First-principles data

With DFT (r2SCAN), we obtain for an O atom (bonded to 1 In and 2 Ga; 3.42 Å from the defect) at an O vacancy holding one H (charge +1; as H on metal; the missing O was bonded to 3 In and 1 Zn; nearest metals In at 2.1 Å, In at 2.2 Å, Zn at 2.2 Å, In at 2.4 Å and Ga at 2.9 Å) in amorphous InGaZnO_x (In/Ga/Zn molar ratio 3/1/1) (remark: not checked against measurements; a learned potential made the glass; without the cell's charged background, about 0.2 eV higher per unit of positive charge; with the core hole its sign may differ) an initial-state O 1s core-level binding energy shift relative to the O average in the defect-free film of -0.04 eV and an initial-state chemical shift of the O 1s XPS binding energy from the same atom's defect-free value of 0.05 eV.
With optB88-vdW//rev-vdW-DF2, we obtain for the reaction Rh(hfac)(CO)2* + O* → Rh(CF3C(O)CC(CF3)O)(CO)2* + OH* on Rh(111) precovered with 7.6 O per nm² (1.57 nm² cell, hfac: hexafluoroacetylacetonate) (remark: the same calculation in rev-vdW-DF2 missed its lab check on clean surfaces' barriers; the layer has a lower arrangement that the search missed; the barrier may be too high, as the path starts above the reactants' lowest state; the layer rearranges into a higher form than its reference, and a lower one may exist; the search may have missed a lower arrangement of the layer; the clean surface's cell may differ in width) a TS energy shift, covered minus clean surface, gas-referenced of 3.02 eV.
With transition-state theory on ωB97M-V//r2SCAN+rVV10 with a CCSD(T) cluster correction, we obtain for the ligand transfer F* + BF2Cl → Cl* + BF3, which hands Cl to a top Si atom (originally bonded to 3 O and 1 F) on SiO₂(101) (α-cristobalite) with 4.9 F nm⁻² (1.63 nm² surface cell) (remark: r2SCAN+rVV10 missed its lab check on barriers) a common logarithm of the reaction frequency per free site in s⁻¹ at 150 °C, gas supplied at 1 Torr of -13.9, a common logarithm of the reaction frequency per free site in s⁻¹ at 250 °C, gas supplied at 1 Torr of -11.1, a common logarithm of the reaction frequency per free site in s⁻¹ at 350 °C, gas supplied at 1 Torr of -9.2, a log10 of the first-order rate constant in s⁻¹ for reaction of the adsorbed reactant at 150 °C of -6.2, a log10 of the first-order rate constant in s⁻¹ for reaction of the adsorbed reactant at 250 °C of -2.9 and a log10 of the first-order rate constant in s⁻¹ for reaction of the adsorbed reactant at 350 °C of -0.7.
Calculations on the reaction H2O(g) → O(surface) + H2(g) on diamond(100)-(2×1), with one H on each dimer atom, after adsorbing 1.0 O per nm² (1.01 nm² surface cell) with r2SCAN+rVV10 (remark: this method missed its lab check on metals; a rebuilt layer, which a real surface needn't reach) yield a mean energy change of the reaction on going from zero to this coverage of 0.73 eV.
With r2SCAN molecular dynamics, we obtain for the recoil ejection of HfF2 from the surface of fluorinated monoclinic HfO2(-111), with 18.3 F per nm², then modified (O replaced by 2 F: 2.3 per nm²) (single trajectory, 10.04 eV kick to the whole HfF₂ group along the outward normal (5 Hf-F surface bonds, Hf 1.52 Å below the topmost atom), 1.31 nm² cell at 0 K, fragment taken as the kicked atoms with the ligands they carried, less any lost on the way) (remark: may be off, as the trajectory didn't conserve energy well) an upward displacement of the departing fragment at t = 20.04 fs of 0.58 Å, an upward displacement of the departing fragment at t = 38.04 fs of 1.05 Å, an upward displacement of the departing fragment at t = 59.04 fs of 1.50 Å, an upward displacement of the departing fragment at t = 89.04 fs of 2.00 Å, an upward displacement of the departing fragment at t = 130.93 fs of 2.53 Å and an upward displacement of the departing fragment at t = 177.77 fs of 3.01 Å.
Calculations on the reaction CH3* + H* → CH4(g) (recombinative desorption) at neighbouring atoms of two dimers in one row (Ge-CH3 and Sn-H) on Ge(001)-(2×1) with all other surface sites capped by H (2.56 nm² surface cell) with transition-state theory on RPBE//r2SCAN+rVV10 (remark: r2SCAN+rVV10 missed its lab check on barriers) yield a log10 of the rate constant in s⁻¹ at 300 °C of -4.1, a log10 of the rate constant in s⁻¹ at 400 °C of -1.5 and a log10 of the rate constant in s⁻¹ at 500 °C of 0.3.
With optB88-vdW//rev-vdW-DF2, we obtain for AlCl3 adsorbed on Al/Rh-terminated RhAl(110) precovered with 3.0 PF3 per nm² (1.01 nm² cell) (remark: the same calculation in rev-vdW-DF2 missed its lab check on clean surfaces; it may split as it lands) an E_ads − E_ads(clean surface), positive if weaker of 0.00 eV.
With DD-r2SCAN, we obtain for Zn on the Al site complexed with a vacant Al site in AlN (μ_tot(q = -2) = 2 μB, μ_tot(q = -3) = 1 μB, q = -3 in a metastable atomic configuration) (remark: the pair isn't bound at some charges) a charge-state transition level (3-/2-) referenced to the VBM of 3.53 eV and a charge-state transition level (3-/2-) under the CBM of 3.12 eV.
Calculations on the Pt-O pair (Pt on Ni's site and O off-centre on a vacant Ni site) in NiSi (Pnma, no. 62) (MnP-type structure, 96-site supercell) with DFT (r2SCAN) yield a Pt–O interatomic distance (most energetically favourable geometry identified) of 3.42 Å.
Calculations on an interstitial F atom complexed with an interstitial O atom in Si (μ_tot(q = 0) = 1 μB, μ_tot(q = -1) = 0 μB, q = 0 in a metastable atomic configuration) with DFT (r2SCAN) (remark: one charge is never the lowest (negative U); from an extrapolated curve; such values missed their lab check) yield a Franck–Condon relaxation energy in charge state 0 after a vertical transition from charge state -1 of 0.17 eV and a Huang–Rhys factor on the q = 0 potential energy surface, starting from the q = -1 structure of 7.2.
Calculations on the reaction Zn(C2H5)2(g) → ZnC2H5* + C2H5* (dissociative adsorption; ZnC2H5 goes to the As atom and C2H5 to the In atom) at two bonded surface atoms (bare In and bare As) on clean InAs (110) (1.57 nm² surface cell) with rev-vdW-DF2//r2SCAN+rVV10 (remark: not checked against measurements) yield an adsorption energy before reaction (negative if bound) of -0.68 eV and an E(product) − E(separated reactants) of -0.97 eV.
With r2SCAN+rVV10, we obtain for the band of the O-H stretch of hydrogen-bonded OH bonded to two Al (2 modes per cell) at the reacting site before the step O-H* + RuCp2 → O-Ru(C5H5)* + CpH on α-Al₂O₃(0001) (hydroxylated, bridging OH: 15.3 nm⁻²) (cell area 1.4 nm²) (remark: such values missed their lab check in r2SCAN+rVV10) an intensity-weighted band centre (harmonic) of 3583 cm^-1 and a harmonic frequency ω of the deuterated analog (D for H) of 2608 cm^-1.
With harmonic transition-state theory on RPBE//rev-vdW-DF2, we obtain for *CH₃OH → *CH₃O + *H on C₆H₆*-precovered Mo(110), 1.7 C₆H₆* nm⁻² (surface cell area 1.75 nm²) a log10(k1/s⁻¹), forward step, T = 200 °C of 9.8, a log10(k1/s⁻¹), forward step, T = 300 °C of 10.3, a log10(k1/s⁻¹), forward step, T = 400 °C of 10.7 and a log10 kb (s⁻¹ per site, unit coverages) at 300 °C of -0.5.
Calculations on the reaction Ni(iPr-amd)2* → Ni(iPr-amd)* + iPr-amd* on Al/Ni-terminated NiAl(110) precovered with 1.8 CH3CH(CH2)CH3 per nm² (1.64 nm² cell, iPr-amd: N,N'-diisopropylacetamidinate) with harmonic transition-state theory on r2SCAN+rVV10//rev-vdW-DF2 (remark: the same calculation in rev-vdW-DF2 missed its lab check on clean surfaces' barriers; the barrier may be far too high, as the path may not begin at the reactant's lowest pose; the surface itself rearranges; the layer rearranges into a higher form than its reference, and a lower one may exist; may be too fast, as any rise to the separated fragments isn't counted) yield a log10(k1/s⁻¹), forward step, T = 200 °C of -3.5, a log10(k1/s⁻¹), forward step, T = 300 °C of -0.7 and a log10(k1/s⁻¹), forward step, T = 400 °C of 1.3.
Calculations on a B atom (bonded to 4 H, and to Si of the surface) of intact adsorbed BH3 on H/Si₀.₅Ge₀.₅(100)-(2×1) with two H per dimer, one on each atom (adsorbed at an areal density of 0.82/nm²) with PBEsol ΔSCF on r2SCAN+rVV10 geometries (remark: not checked against measurements; one random arrangement of the alloy) yield a B 1s binding energy shift relative to B bonded to 3 H in gas-phase BH₃ of -5.06 eV.
With ωB97M-V/SMD//B3LYP-D4, we obtain for the cleavage of the Si–N bond of the silicon nitride cluster model Si(NHSiH₃)₃-NH₂ by NH₃ in aqueous solution (with 3 extra explicit water molecules and 1 M etchant, via an associative route) (remark: this method missed its lab check) an Int3 adduct free energy vs. free reactants (25 °C) of 60.2 kJ mol⁻¹, a relative Gibbs energy of TS4 (Si-N bond breaking, 25 °C, separated reactants set to zero) of 65.0 kJ mol⁻¹ and a relative Gibbs energy of the post-reaction complex (25 °C, separated reactants as zero) of 8.9 kJ mol⁻¹.
Calculations on the post-reactive complex in the gas-phase reaction of HfH(CH₃O)₃ with H₂ to give HfH₂(CH₃O)₂ and CH₃OH (in the singlet electronic state) with PW6B95-D3(BJ)//ωB97X-D3(BJ) (remark: not checked against measurements) yield an enthalpy minus the summed enthalpies of the isolated reactants, all at 298 K of 114.0 kJ mol⁻¹.
With DFT (PBEsol), we obtain for the band of the O-H stretch of hydrogen-bonded OH bonded to Si (9 modes per cell) at the reacting site before the step O-H* + MoO2Cl2 → O-MoO2Cl* + HCl on 4H-SiC(0001) passivated with one OH group per surface silicon (cell area 1.0 nm²) (remark: an idealized termination) an intensity-weighted band centre (harmonic) of 3459 cm^-1.
With rev-vdW-DF2, we obtain for the reaction Co(iPr-amd)2* + H* → Co(iPr-amd)* + HiPr-amd* on Co/Si-terminated CoSi2(110) (HiPr-amd: N,N'-diisopropylacetamidine, iPr-amd: N,N'-diisopropylacetamidinate) (remark: this method puts whole depositions too far uphill) a reaction energy E_rxn, non-interacting separate adsorbates of -3.00 eV.
With DFT (r2SCAN), we obtain for an O atom (bonded to 3 In; 2.81 Å from the defect) at interstitial H (charge +1; as a hydroxyl; nearest metals Ga at 2.5 Å, In at 2.7 Å, In at 2.7 Å, Ga at 2.8 Å and In at 3.1 Å) in amorphous In-Ga oxide (In:Ga = 1:1) (remark: not checked against measurements; a learned potential made the glass; without the cell's charged background, about 0.2 eV higher per unit of positive charge; with the core hole its sign may differ) an initial-state O 1s core-level binding energy shift relative to the O average in the defect-free film of -0.31 eV and an initial-state chemical shift of the O 1s XPS binding energy from the same atom's defect-free value of -0.03 eV.
With DFT (r2SCAN), we obtain for ZrSi₂ (Cmcm, no. 63) (C49 phase (c < a < b setting), uniaxial tension along [100], lateral stresses relaxed) (remark: past the first instability in r2SCAN) an ε_trans along [010] at ε_axial = +25% of -8.6 %.
Calculations on the gas-phase electron-impact dissociative ionization Cr(C₂H₄)(CO)₄ + e⁻ → CO⁺ + Cr(C₂H₄)(CO)₃ + 2e⁻ with B2GP-PLYP-D3(BJ)//ωB97X-D3(BJ) (remark: not checked against measurements) yield a thermochemical threshold at 0 K of 15.94 eV.
Calculations on the reactant complex of the gas-phase ligand exchange Sb(N(CH3)2)3 + SiH2Cl2 → Sb(N(CH3)2)2Cl + SiH2ClN(CH3)2 (in the singlet electronic state) with r2SCAN-D4//ωB97X-D3(BJ) (remark: not checked against measurements) yield an enthalpy minus the summed enthalpies of the isolated reactants, all at 298 K of -28.5 kJ mol⁻¹.
With DFT (r2SCAN), we obtain for Ag substituting for Al at the Σ5 (310)[001] symmetric tilt grain boundary in θ-CuAl2 (solute concentration per unit boundary area: 1.1 nm⁻²) (remark: may include another fault beside the boundary) a smallest distance between an silver atom and any aluminum atom of 2.65 Å, a smallest distance between an silver atom and any copper atom of 2.95 Å, a net Bader charge of the Ag solute atom of -0.71 e and a solute-induced expansion normal to the boundary (relative to the clean boundary) of 0.01 Å.
With PBE0-D3(BJ)//ωB97X-D3(BJ), we obtain for the pre-reaction complex of the gas-phase ligand exchange HfH₃(CH₃O) + AlH₃ → HfH₄ + AlH₂(CH₃O) (in the singlet electronic state) (remark: not checked against measurements) an enthalpy minus the summed enthalpies of the isolated reactants, all at 298 K of -174.9 kJ mol⁻¹.
With PBEsol on r2SCAN+rVV10 geometries, we obtain for CaTiO₃ (perovskite, 8 f.u.) with Nd-for-Ca substitution (×2) and Ca vacancy (×1) (lowest-energy supercell configuration found, free of stress, orthorhombic Pmm2, pseudocubic cell edges a ≤ b ≤ c) (remark: not checked against measurements) a mean Z*aa(Ti) of 6.45 e, an average Ti Born charge Z* parallel to b of 6.85 e, a mean Born effective charge Z*cc of Ti of 6.03 e, a mean Z*aa(O) of -2.98 e, an average O Born charge Z* parallel to b of -3.13 e and a mean Born effective charge Z*cc of O of -2.90 e.
Calculations on an O vacancy near the interface of SiO2 on Si(001) (model 3) (0.4 Å into the amorphous SiO2 from interface 1) with hybrid DFT (HSE06) (remark: one site in one model; shallow levels aren't counted) yield a stable charge state throughout the Si band gap of 0.00 e.
With harmonic transition-state theory on rev-vdW-DF2, we obtain for the reaction CHOH* → COH* + H* on Al-terminated D023-ZrAl₃(110) (remark: this method missed its lab check on barriers) a log10(k1/s⁻¹), forward step, T = 200 °C of 2.7, a log10(k1/s⁻¹), forward step, T = 300 °C of 4.4, a log10(k1/s⁻¹), forward step, T = 400 °C of 5.7 and a log10 kb (s⁻¹ per site, unit coverages) at 300 °C of 8.0.
Calculations on an O atom (bonded to 1 In and 3 Zn; 2.97 Å from the defect) at an O vacancy with one H 2.6 Å away (charge -1; as H on metal; the missing O was bonded to 2 In and 2 Zn; the metals nearest to the vacant site are In at 1.6 Å, In at 1.9 Å, Zn at 2.6 Å, Zn at 2.7 Å and Zn at 2.9 Å) in amorphous InGaZnO_x (In/Ga/Zn molar ratio 5/1/6) with LAK on r2SCAN geometries (remark: such values missed their lab check; a learned potential made the glass; it may ionize in a larger cell; metals trap two of the electrons, and in HSE06 such forms are almost never as stable as charge +1) yield a ¹⁷O quadrupolar coupling constant C_Q of -1.49 MHz.
Calculations on Ga-on-Hf substitutional defect near the amorphous HfO₂/amorphous InGaZn₄O₇ heterointerface (1.2 Å into the amorphous HfO2 from interface 2, at a site bonded to 6 O, Fermi level at the VBM of amorphous InGaZn4O7, against α-Ga and hcp Hf) with HISS (remark: one site in one model; a hybrid's energy for a metal is a doubtful reference; not checked against measurements) yield a formation energy of the defect with charge q = +1 of 5.18 eV and a formation energy of the defect with charge q = 0 of 7.06 eV.
With LAK on r2SCAN geometries, we obtain for an In atom (bonded to 4 O; 3.81 Å from the defect) at an O vacancy holding one H (charge -1; as H on metal; the missing O was bonded to 3 Ga; nearest metals Ga at 1.5 Å, Ga at 2.1 Å, Ga at 2.4 Å, Ga at 3.7 Å and Ga at 3.8 Å) in amorphous InGaZnO_x (In/Ga/Zn molar ratio 1/4/1) (remark: such values missed their lab check, which had only other elements; a learned potential made the glass; metals trap two of the electrons, and in HSE06 such forms are almost never as stable as charge +1) a C_Q(¹¹⁵In) of 167 MHz.
Calculations on an O atom (bonded to 1 In and 2 Zn; to 2 In and 2 Zn without the defect; 3.13 Å from the defect) at interstitial H (charge -1; as a hydroxyl; nearest metals Zn at 2.5 Å, In at 2.7 Å, In at 2.9 Å, In at 2.9 Å and In at 3.1 Å) in amorphous InZnO_x (In/Zn = 5/1) with LAK on r2SCAN geometries (remark: such values missed their lab check; a learned potential made the glass; it may ionize in a larger cell; metals trap two of the electrons, and in HSE06 such forms are almost never as stable as charge +1; includes a lasting rearrangement of the glass) yield a ¹⁷O quadrupolar coupling constant C_Q of 3.45 MHz.